Computed values

rev-vdW-DF2 on r2SCAN+rVV10 geometries predicts that one Kr atom in Si<sub>44</sub>N<sub>62</sub>H<sub>26</sub> model of a-SiN:H with 20% hydrogen content (guest in the most stable position of one cell, its centre 3.13 Å from the nearest atom of the empty glass, nearest guest–host pair Kr–H at 3.13 Å) (remark: not checked against measurements; the glass is a bond-switching model) has a binding energy of the dissolved species in the host (free gas as zero, negative if bound) of -0.39 eV.

transition-state theory on rev-vdW-DF2//r2SCAN+rVV10 gives the reaction O-H* + SiMe2(NMe2)2 → O-SiMe2(NMe2)* + HNMe2 (SiMe2(NMe2)2 = bis(dimethylamino)dimethylsilane) on a-Al<sub>2</sub>O<sub>3</sub> with an OH site density of 7.2 sites/nm² (1.11 nm² supercell, gas pressure 10 Pa) (remark: this method missed its lab check on sticking probabilities; a higher saddle may lie on the way; one patch of a glass that a learned potential made; the slab has a lower form) an Arrhenius activation energy referenced to the adsorbed state at 250 °C of 0.70 eV, a log10 of the surface reaction rate constant relative to the adsorbed state, k in s⁻¹, T = 250 °C of 4.9 and a log10 of the reaction probability per impingement at T = 250 °C of -5.7.

LAK on r2SCAN geometries predicts that SiGe (F-43m) at 6.25% Sn occupancy of the Ge site (1.5×10²¹ Sn atoms per cm³) (ordered alloy, periodic dopants in charge state q = 0, undoped lattice parameters from r2SCAN, w/o SOC) (remark: not checked against measurements) has a L-valley offset from the conduction band edge in the undoped material of 0.450 eV and a conduction valley shift (E<sub>L</sub> − E<sub>c</sub>)_doped − (E<sub>L</sub> − E<sub>c</sub>)_undoped of 0.051 eV.

HSE06 ΔSCF on r2SCAN+rVV10 geometries predicts that a surface Cl atom (bonded to Sn of the adsorbate; 2.9 Å above the adsorbate-free surface's top heavy atom) beside reacted Sn(NMe2)4 (split into C4H12Cl2N2Sn (with Cl2 from the slab, with no bond to the surface) and 2 × C2H6N (on Si)) on Si(100)-(2×1), with one Cl on each dimer atom (coverage 0.85 per nm²) (remark: its lab check passed, but had no case like this; other products may be lower) has a Cl 2p3/2 core-electron binding energy (CEBE) from the adsorbate-free substrate's vacuum level on a scale anchored to one measured line of 203.76 eV.

HSE06 on r2SCAN geometries predicts that a Ga atom (bonded to 4 O at 1.82 to 1.88 Å) in am-InGaZnO<sub>4</sub> (defect-free, melt-quenched sample 2) (remark: such values missed their lab check; a learned potential made the glass) has a C_Q (e²qQ/h) of ⁷¹Ga of 16.8 MHz.

r2SCAN-D4//ωB97X-D3(BJ) predicts that the gas-phase ion-pair formation e⁻ + LaCp3 → LaCp2⁺ + Cp⁻ + e⁻ (remark: not checked against measurements) has a 0 K thermochemical threshold energy of 6.99 eV.

LC-ωPBE-D3(BJ)/SMD//B3LYP-D4 predicts that the aqueous cleavage of the Si-O bond of SiF3-OB(OH)3⁻ (a cluster model of borosilicate glass) by acid hydrolysis with H3O⁺ (with 3 extra explicit water molecules and 1 M etchant, via an associative route) (remark: this method missed its lab check; the change with temperature is unreliable) has a log₁₀(k<sub>TST</sub>/s⁻¹) per bond (80 °C, [etchant] = 1 M) of 7.9 and a log₁₀(k<sub>TST</sub>/s⁻¹) per bond (160 °C, [etchant] = 1 M) of 6.8.

DFT-r2SCAN predicts that a Ga atom (neighbours O at 1.84, 1.84, 1.86 and 1.89 Å; nearest metal Ga at 3.04 Å; 4.73 Å from the defect) at an O vacancy (charge +1; the missing O was bonded to 2 Ga and 1 Zn; nearest metals Ga at 1.9 Å, Ga at 1.9 Å, Ga at 3.5 Å, Ga at 3.6 Å and Zn at 3.6 Å) in amorphous Ga-Zn oxide (Ga:Zn = 1:1) (remark: not checked against measurements; a learned potential made the glass; the structure isn't a minimum in HSE06; this method's Ga and In couplings were 30 to 70% too small in two measured radicals; the isotropic part lacks core polarization; this form is never the stable one in HSE06) has an isotropic ⁶⁹Ga hyperfine interaction A<sub>iso</sub> of 52.7 MHz, a smallest-magnitude principal component of the ⁶⁹Ga HFC tensor of 49.1 MHz, a ⁶⁹Ga hyperfine tensor eigenvalue of second-largest magnitude of 49.4 MHz and a ⁶⁹Ga hyperfine tensor eigenvalue of greatest magnitude of 59.7 MHz.